tetragonal YRuSi (P4/nmm, No. 129) by PBEsol → density of states within about 0.2 eV of the Fermi level 0.674 states/eV per atom, shear modulus (Hill average) 62.62 GPa, Young's modulus (Hill average) 158.6 GPa, elastic constant C11 220.3 GPa, elastic constant C12 76.93 GPa, elastic constant C13 72.22 GPa
(100) triclinic V₃Mo₃Al surface (P-1, No. 2), 10.2 Å thick film by r2SCAN → density of states within about 0.2 eV of the Fermi level 0.772 states/eV per atom
LaAuCuGa2 (P4/nmm), (110) surface, 4.3 Å film by HSE06 → density of states within about 0.2 eV of the Fermi level 0.550 states/eV per atom
(001) cubic SrNiSi surface (P2₁3, No. 198), 9.4 Å thick film by PBEsol → density of states within about 0.2 eV of the Fermi level 0.641 states/eV per atom
(110) orthorhombic Hf₂Zn₂Ga surface (Cmmm, No. 65), 8.0 Å thick film by mTASK → density of states within about 0.2 eV of the Fermi level 0.673 states/eV per atom
rhombohedral HfTi₂C₂ (R-3m, No. 166) by r2SCAN → density of states within about 0.2 eV of the Fermi level 0.564 states/eV per atom
SrMgAl4 (P6/mmm) by HSE06 → density of states within about 0.2 eV of the Fermi level 0.434 states/eV per atom
(11-20) rhombohedral TiTaZnC surface (R3m, No. 160), 6.1 Å thick film by r2SCAN → density of states within about 0.2 eV of the Fermi level 0.758 states/eV per atom
U2AsN2 (P-3m1), (11-20) surface, 7.6 Å film by PBEsol → density of states within about 0.2 eV of the Fermi level 1.819 states/eV per atom, spin polarisation near the Fermi level 75.33 %, largest spin moment on one atom 1.085 μB
Sc₅Si₂Te₂, slab model of the (001) surface, thickness ≈ 11 Å, indices referred to the ordered cell, Y substituted for the outermost Sc by PBEsol → density of states within about 0.2 eV of the Fermi level 0.963 states/eV per atom
cubic Li₂CaGe (Fm-3m, No. 225) by WC → density of states within about 0.2 eV of the Fermi level 0.074 states/eV per atom
(100) tetragonal Ca₂Au₂Zn surface (P4/mbm, No. 127), 7.3 Å thick film by PBEsol (remark: doubtful) → density of states within about 0.2 eV of the Fermi level 0.645 states/eV per atom